Simulation summary

Task: estimate the DFT-r2SCAN result for a He_i center in tetragonal TiAl3 (No. 139) (most stable site, He next to 1 Ti and 4 Al).
Answer: shortest helium-titanium distance 1.74 Å, shortest helium-aluminum distance 2.20 Å and distance from He to the nearest ideal Ti lattice site 1.65 Å

Q: What does RPBE ΔSCF on r²SCAN+rVV10 geometries give for a Sn atom (in C6H18N3Sn; bonded to 3 N) of the adsorbed product of the step Sn(NMe2)4 → Sn(NMe2)3* + NMe2* on bare TiN(100) (coverage 0.86 per nm²) (remark: its lab check passed, but had no case like this; its calibration, in a metal, may not carry over; the product may have lower forms)?
A: The E_B(Sn 3d5/2) (E_F = 0, calibrated to one experimental line) is 486.66 eV.